{"compound": "a-Al21.6Hf18.4O41.4N18.6", "method": "r2SCAN+rVV10", "remark": "a learned potential made the glass; this method failed its lab check; its conductivities tend to be low", "100 K thermal conductivity by the Allen-Feldman (AF) method [W m-1 K-1]": 0.346, "150 K thermal conductivity by the Allen-Feldman (AF) method [W m-1 K-1]": 0.512, "200 K thermal conductivity by the Allen-Feldman (AF) method [W m-1 K-1]": 0.646, "250 K thermal conductivity by the Allen-Feldman (AF) method [W m-1 K-1]": 0.749, "400 K thermal conductivity by the Allen-Feldman (AF) method [W m-1 K-1]": 0.928, "500 K thermal conductivity by the Allen-Feldman (AF) method [W m-1 K-1]": 0.986}